Formula	Space group	Case	Method	Remark	Result
La2NBr2F	Ibam	F vacancy	HSE06	-	transition level above valence band (+1/0) 2.37 eV; transition level below conduction band (+1/0) 1.39 eV; transition level above valence band (0/-1) 3.32 eV; transition level below conduction band (0/-1) 0.44 eV
ordered BaSe0.8S0.2(001)	No. 71	half a plane of BaSe termination above BaSe and BaS, from the bulk band edges	r2SCAN+rVV10	-	ionization energy 4.63 eV
cubic Laves phase LuAl2(110)	-	LuAl termination above Al and, on the other side, Al termination above LuAl	r2SCAN	-	mean surface energy 1.58 J/m²; mean tensile surface stress averaged over directions 0.9 N/m
Nb3Se4	No. 176	Si as a dilute alloying solute	r2SCAN	it replaces Se	heat of solution at saturation 1.40 eV; change of volume -3.1 Å³ per solute atom
YCu2Si2(101)	No. 139	half a plane of Y termination above Cu	r2SCAN	-	surface energy 1.69 J/m2
Pt3V2S8(010)	No. 55	S termination above Pt and S	r2SCAN	-	outer atoms move out from slab middle (S) 0.03 Å
ordered Ga0.875Al0.125As	No. 216	substitutional oxygen on the arsenic site (O_{As}), Wyckoff 16e, x = 0.38, y = 0.38, z = 0.38	r2SCAN with HSE06 band edges	-	zero phonon line (electron capture at charge +1) 0.80 eV; relaxation energy (electron capture at charge +1) 0.31 eV; mean phonon energy (electron capture at charge +1) 18 meV; lower bound on the Huang Rhys factor (electron capture at charge +1) 17.4; classical barrier to nonradiative capture (electron capture at charge +1) 0.20 eV; emission peak if radiative (electron capture at charge +1) 0.49 eV
B1 CrN	-	neutral chromium vacancy defect (Vac_{Cr}), Cr-rich conditions	r2SCAN	-	unrelaxed formation energy 4.91 eV
Ca3Ru2O7	Cmc21	neutral Ca vacancy, site 8b at 0.19 0.24 0.12, Ca-rich	r2SCAN	-	defect formation energy 5.89 eV
CaZnO2(100)	No. 62	O termination above CaZn	r2SCAN	-	filled surface states above valence top 1.53 eV; tensile surface stress averaged over directions -0.5 N/m
monoclinic ZrO2	-	carbon–fluorine defect pair (C_{O}–F_{O})	r2SCAN	-	metastable transition level above valence band (+6/+5) 0.69 eV; metastable transition level above valence band (+5/+4) 2.01 eV; metastable transition level above valence band (+4/+3) 2.06 eV; metastable transition level above valence band (+3/+2) 1.84 eV; metastable transition level above valence band (+2/+1) 2.24 eV; metastable transition level above valence band (+1/0) 2.07 eV
CoAl4B2O10	No. 14	-	r2SCAN+U	-	net moment 0.18 μB/atom